Calculated properties

Calculations on Cs2 Se1 in P4/nmm with r2SCAN+rVV10 yield a magnetic moment of 0.0 μ_B/atom.
With DFT-r2SCAN, we obtain for Cd1 S4 Zn3 in P-43m a formation enthalpy of -0.9 eV atom⁻¹.
With r2SCAN+rVV10, we obtain for Bi1 Cl6 Cs2 Rb1 in Fm-3m a magnetic moment of 0.0 μ_B/atom.
Calculations on Fe2 La3 Mo2 O12 in P1 with DFT-r2SCAN yield a mean atomic volume of 13 Å^3/atom.
Calculations on Mn1 Ni1 Se3 in P21/c with r2SCAN+rVV10 yield a theoretical density of 5.71 g/cm3 and a cohesion energy of 3.69 eV atom⁻¹.
With HSE06+D3, we obtain for rhombohedral BiAlO3 in R3c a magnetic moment of 0.0 μ_B/atom.
Calculations on Ag5 Gd1 Mg4 in P4/m with DFT-r2SCAN yield a theoretical density of 6.80 g/cm3, a decomposition energy ΔE_d (compound minus competing phases) of 43 meV per atom, a cohesion energy of 2.71 eV atom⁻¹ and a density of states at the Fermi energy of 0.38 per eV per atom.
With DFT-HSE06, we obtain for Al1 Cl1 O1 in Pmmn a theoretical E_gap of 7.3 eV.
Calculations on L21 ScCo2Ga with DFT-r2SCAN yield a theoretical density of 7.27 g/cm3, a decomposition energy ΔE_d (compound minus competing phases) of 39 meV per atom, a cohesion energy of 4.43 eV atom⁻¹ and a density of states at the Fermi energy of 0.42 per eV per atom.
With DFT-r2SCAN, we obtain for Bi2 Mg2 Rh5 Y1 in R-3m a formation enthalpy of -0.5 eV atom⁻¹.
Calculations on As2 Ir3 P4 in P21/c with DFT-HSE06 yield a theoretical minimum direct band gap of 1.78 eV and a theoretical band gap in the presence of spin-orbit coupling of 1.16 eV.
With an optimally tuned hybrid with spin-orbit coupling, we obtain for Hf2TiN4 in Imma a theoretical E_gap of 1.3 eV.
With DFT-r2SCAN, we obtain for Dion–Jacobson layered perovskite CsCa2Nb3O10 in P4/mmm a formation enthalpy of -3.0 eV atom⁻¹.
Calculations on ThPaBi in I4/mmm with r2SCAN+rVV10 (remark: the magnetic order is undecided) yield a magnetic moment of 0.2 μ_B/atom.
Calculations on Ca1 Cu1 N1 in I4/mmm with DFT-r2SCAN yield a theoretical density of 4.05 g/cm3, a decomposition energy ΔE_d (compound minus competing phases) of -58 meV per atom and a cohesion energy of 4.24 eV atom⁻¹.
Calculations on Nd2NiPtO6 in P21/c with r2SCAN+U yield a mean atomic volume of 12 Å^3/atom.